Simulation summary

Q: What does PBEsol give for intermetallic Co<sub>2</sub>Ni<sub>3</sub>Al<sub>3</sub> [No. 38] (remark: doubtful: the cell and its end members may not have kept one structure)?
A: The energy of mixing from Co5Al3 and Ni5Al3 in the Cmmm structure is 26.07 meV/atom.

Task: estimate the r2SCAN result for intermetallic CoNi<sub>4</sub>Al<sub>3</sub> [No. 65] (remark: doubtful: it includes the strain energy of another functional's geometry).
Answer: energy of mixing from Co5Al3 and Ni5Al3 in the Cmmm structure 49.31 meV/atom